formula  space group  case  functional  remark  ΔHf [eV/atom]
SrInGa intermetallic  Pnma  -  MACE-MPA-0 (machine-learned potential)  -  -0.5
Sr2Hg4CdIn intermetallic  R-3m  -  WC  doubtful: it includes the strain energy of another functional's geometry  -0.5
As3 Cl3 Cs4  Cm  -  DFT (LDA)  -  -1.3
BaPd2P2 (barium palladium phosphide)  I4/mmm  initialized in the C2/m phase  DFT-PBE  -  -0.8